Simulation summary

Q: What does DFT-r2SCAN give for tetragonal MgAg2SiSe4 [I-42m] (uniaxially strained by +3% along [001], zero transverse strain)?
A: The energy relative to the unstrained structure is 4.771 meV per atom and the stress along the uniaxial loading direction (positive for tension) is 1.989 GPa.

Task: estimate the r²SCAN+rVV10 result for tetragonal ZnAl2Se4 [P-42m] (+0.75% [110] uniaxial strain).
Answer: energy relative to the unstrained structure 0.381 meV per atom and stress along the uniaxial loading direction (positive for tension) 0.688 GPa

Task: estimate the r²SCAN+D3(BJ) result for trigonal LaPtI [P-3m1] ((0001) plane strained biaxially by +1.5%).
Answer: energy relative to the unstrained structure 3.103 meV per atom and mean in-plane normal stress in the tension-positive convention 1.034 GPa

Q: What does DFT-PBEsol give for tetragonal CuIn2AsSe2 [I-4m2] (+3% biaxial strain in (001), no Poisson relaxation)?
A: The energy relative to the unstrained structure is 17.02 meV per atom and the mean in-plane normal stress in the tension-positive convention is 3.417 GPa.

Task: estimate the MACE-MPA-0 (machine-learned potential) result for Zr4CdGa [I422] (+2% uniaxial strain along [110]).
Answer: energy relative to the unstrained structure 1.836 meV per atom and stress along the uniaxial loading direction (positive for tension) 1.359 GPa

Task: estimate the BEEF-vdW result for rhombohedral MgCN2 [R-3m] ([11-20]–[1-100] shear strain: +0.75%).
Answer: energy relative to the unstrained structure 0.114 meV per atom and shearing stress 0.387 GPa

Q: What does rVV10 give for monoclinic Tl2Pb2S3 [C2/m] ((001) plane strained biaxially by -1%)?
A: The energy relative to the unstrained structure is 1.212 meV per atom and the mean in-plane normal stress in the tension-positive convention is -0.689 GPa.

Q: What does DFT (LDA) give for tetragonal Cs2SnCl2I2 [I4/mmm] ((100) plane strained biaxially by +1.6%)?
A: The energy relative to the unstrained structure is 2.631 meV per atom and the mean in-plane normal stress in the tension-positive convention is 0.653 GPa.

Task: estimate the r²SCAN+D3(BJ) result for CuAu-ordered CuAlSe2 [P-4m2] (+0.8% [110] uniaxial strain).
Answer: energy relative to the unstrained structure 0.157 meV per atom and stress along the uniaxial loading direction (positive for tension) 0.297 GPa

Q: What does GFN1-xTB (tight binding) give for SiC [Cmmm] (+2.25% shear strain between [010] and [100])?
A: The energy relative to the unstrained structure is 0.321 meV per atom and the shearing stress is 0.304 GPa.

Task: estimate the rVV10 result for CuAu-ordered In0.5Ga0.5P [P-4m2] (uniaxially strained by +1% along [001], zero transverse strain).
Answer: energy relative to the unstrained structure 0.699 meV per atom and stress along the uniaxial loading direction (positive for tension) 1.008 GPa

Task: estimate the PET-OMAD-S (machine-learned potential) result for Mo ((110) plane strained biaxially by -1.6%).
Answer: energy relative to the unstrained structure 9.109 meV per atom and mean in-plane normal stress in the tension-positive convention -6.202 GPa